Computed values

Calculations on butanethiol adsorbed on bare (111) face of rhodium (in-plane cell area 0.99 nm²) with r²SCAN+rVV10 (remark: r2SCAN+rVV10's magnetism here may be an artefact) yield a shortest distance from the molecule's S to the surface's Rh of 2.24 Å and a net Bader charge of the adsorbed molecule of 0.11 e.